Simulation summary

[MACE-MPA-0 (machine-learned potential)] BiTl₂O₅ (C2/c, No. 15), -0.75% uniaxial strain along [100]: average volume per atom = 15.7 Å3/atom
[SevenNet-0 (machine-learned potential)] Mn3ZnGe2 (P6/mmm): average volume per atom = 14.9 Å3/atom
[DFT-r2SCAN] ZnHgMg₃Se₅ (R3m, No. 160): directional harmonic mean hole mass ⟨1/m_h*⟩⁻¹ = 0.366 mₑ
[EAM (force field)] Co₄MoTi₅ (P4/mmm, No. 123), +0.75% biaxial strain in the (001) plane: energy difference ΔE with respect to the unstrained lattice = 0.447 meV atom⁻¹, mean in-plane stress (negative in compression) = 0.670 GPa